Calculated properties

| Formula | Space group | Case | Method | Result |
|---|---|---|---|---|
| disilicon carbide (Si₂C) | Fd3̄m | (001) slab, thickness t = 10.1 Å | PBEsol | mean distance to the nearest neighbour 2.001 Å; distance between the film's outermost nuclei 8.035 Å; shortest distance between two atoms 1.980 Å |
| Hf4Al2CN | P-3m1 | neutral Al interstitial, 32-atom cell | PBEsol | largest shift of a host atom 0.894 Å |
| Zn₂CdMgO₄ | Pm | gallium replacing zinc (site 2 of 2), 1-in-8 replacement | PBEsol | lattice constant a 5.362 Å; lattice constant b 3.303 Å; lattice constant c 5.806 Å; mean distance from the doped site to its 4 nearest neighbours 1.891 Å; change in volume per atom 0.571 % |
| ordered Sn₀.₅Ge₀.₅O₂ | P2₁/c | (010) slab, thickness t = 7.4 Å | HSE06@PBE | calculated band gap 2.51 eV |